First-principles data

At the r²SCAN level, Ni(Y)^0 in MgCu4Sn-type Ni4YMg (24 atoms per supercell) shows a N(E) within ~0.4 eV of EF of 0.981 states/eV per atom.
According to r2SCAN+SOC, Hf(Zr) (next to 2 N and 2 O) in monoclinic Zr8N3O2 in C2/m (substitution level 1/16) has a N(E) within ~0.4 eV of EF of 0.474 states/eV per atom.
According to SOGGA11, V(Pt)^0 in orthorhombic Ga2PtZr in Pnma (32 atoms per supercell) has a N(E) within ~0.4 eV of EF of 0.332 states/eV per atom.
At the r2SCAN+SOC level, Vac(V)^0 in rhombohedral NbTa2VC4 in R3m (32 atoms per supercell) shows a N(E) within ~0.4 eV of EF of 0.332 states/eV per atom.
At the N12 level, tetragonal PtNiCo12Rh2 in I4/mmm shows a N(E) within ~0.4 eV of EF of 1.338 states/eV per atom, a spin polarisation of the electronic states near the Fermi level of -43.68 % and a largest local spin magnetic moment μ_spin of 1.592 Bohr magnetons.
At the WC level, a neutral Cu-on-W antisite (12-fold site) in W2RuCuAl4 in Pmm2 (32-atom cell) shows a N(E) within ~0.4 eV of EF of 0.506 states/eV per atom.
At the r2SCAN+rVV10 level, Co(Cr) in cubic Cr4NbHf in F-43m (substitution level 1/16) shows a N(E) within ~0.4 eV of EF of 0.847 states/eV per atom.
At the LDA level, tetragonal CdZnPtPd3 in I4/mmm shows a N(E) within ~0.4 eV of EF of 0.739 states/eV per atom.
According to PBEsol, a neutral Ni vacancy (site 2 of 5) in MoNi14Ga in P4/mmm (32-atom cell) has a N(E) within ~0.4 eV of EF of 1.297 states/eV per atom, a spin polarisation of the electronic states near the Fermi level of -36.27 %, a net spin magnetic moment per cell of 9.296 Bohr magnetons and a largest local spin magnetic moment μ_spin of 0.703 Bohr magnetons.
According to PBEsol, Pb(Zr) (site 3 of 4) in tetragonal Zr4HfCN4 in I4mm (substitution level 1/20) has a N(E) within ~0.4 eV of EF of 0.274 states/eV per atom.
At the HSE06 level, V(Al)^0 (next to 6 Al, 3 Mo and 3 Nb) in trigonal AlMoNb2C2 in P3m1 (48 atoms per supercell) shows a N(E) within ~0.4 eV of EF of 0.309 states/eV per atom.
According to HSE06, Pb(Ca) in tetragonal YCaSe2 in P4/mmm (substitution level 1/8) has a N(E) within ~0.4 eV of EF of 0.266 states/eV per atom.
At the r²SCAN level, a neutral Zr vacancy (next to 4 N and 2 O) in Zr5N5O2 in C2/m (36-atom cell) (remark: doubtful: the average over energy may be far from the value at the Fermi level itself, and can even change the other way) shows a N(E) within ~0.4 eV of EF of 0.146 states/eV per atom.
According to BEEF-vdW, tetragonal SnInMn in P4/mbm has a N(E) within ~0.4 eV of EF of 0.657 states/eV per atom, a spin polarisation of the electronic states near the Fermi level of -29.10 % and a largest local spin magnetic moment μ_spin of 2.416 Bohr magnetons.
At the r²SCAN level, HfTiSe2Te2 in P-3m1 shows a N(E) within ~0.4 eV of EF of 0.441 states/eV per atom.
At the LDA level, Vac(V)^0 (12-fold site) in cubic V in Pm-3n (32 atoms per supercell) shows a N(E) within ~0.4 eV of EF of 1.472 states/eV per atom.
At the rVV10 level, Pb substituting for Ta in 2H-TaSe2 in P63/mmc (12.5% Pb) (remark: doubtful: a reported test of magnetic order or of stability may not show what is said of it) shows a N(E) within ~0.4 eV of EF of 0.667 states/eV per atom.
According to r²SCAN, V(Ag)^0 in orthorhombic CuAgSbS4 in Imma (28 atoms per supercell) has a N(E) within ~0.4 eV of EF of 0.371 states/eV per atom.
At the TASK level, Co(Fe)^0 (next to 6 Fe) in trigonal AlCoFe7Nb3 in P3m1 (36 atoms per supercell) (remark: not the ground state) shows a N(E) within ~0.4 eV of EF of 0.703 states/eV per atom, a spin polarisation of the electronic states near the Fermi level of 2.72 %, a net spin magnetic moment per cell of 50.34 Bohr magnetons and a largest local spin magnetic moment μ_spin of 2.722 Bohr magnetons.
At the r²SCAN level, Fe3Co3Ga2 in Pmmm shows a N(E) within ~0.4 eV of EF of 0.510 states/eV per atom, a spin polarisation of the electronic states near the Fermi level of -35.53 % and a largest local spin magnetic moment μ_spin of 2.961 Bohr magnetons.
According to HISS, orthorhombic GaIn2BSb4 in Pmm2 has a N(E) within ~0.4 eV of EF of 0.015 states/eV per atom.
At the HSE06 level, a neutral P vacancy (next to 3 B) in InB4P5 in Cm (30-atom cell) shows a N(E) within ~0.4 eV of EF of 0.096 states/eV per atom.
At the HSE06 level, trigonal Sn8InCuAu6 in P-3m1 (remark: doubtful) shows a N(E) within ~0.4 eV of EF of 0.289 states/eV per atom.
According to r²SCAN, a neutral Ir vacancy in TiIrPt2 in P4/mmm (32-atom cell) has a N(E) within ~0.4 eV of EF of 0.467 states/eV per atom.